Simulation summary

RPBE//rev-vdW-DF2 predicts that loss of the acetylacetonate ligand from Al(acac)Cl2* giving AlCl2* + acac* on Al-terminated NiAl(100) (acac: acetylacetonate) (remark: this method puts whole depositions too far uphill; an adsorbate has partly split) has a reaction energy (each species adsorbed separately) of 0.30 eV.

optB88-vdW//rev-vdW-DF2 gives the reaction H2* → 2 H* on Mo(321) precovered with 7.2 Br per nm² (1.11 nm² cell) (remark: not checked against measurements) a reaction energy (each species adsorbed separately) of -1.25 eV.

rev-vdW-DF2 gives the reaction Ni(EtCp)* → Ni(cyclo[C(CHCH3)CHCHCHCH])* + H* on Ni/Si-terminated NiSi(010) (axes b < a < c) (remark: this method puts whole depositions too far uphill; a bond is so stretched that an adsorbate may be little more than its pieces) a reaction energy (each species adsorbed separately) of -0.39 eV.

rev-vdW-DF2 on r2SCAN+rVV10 geometries gives the reaction Si-C + HBr → Si-Br + H-C of one molecule with one Si-C bond in a-SiOCN (11 at.% H, Si40O40N18C10H14 supercell) (attack on one representative Si center with 2 O, 1 N and 1 C neighbors, breaking its 1.88 Å bond to C with 2 H and 2 Si neighbors at 106°, 106° and 129° to that bond) (remark: the same calculation in r2SCAN+rVV10 missed its lab check on reaction energies; the glass is a bond-switching model) a reaction energy (from the free gas and the empty glass, negative if favourable) of 1.10 eV.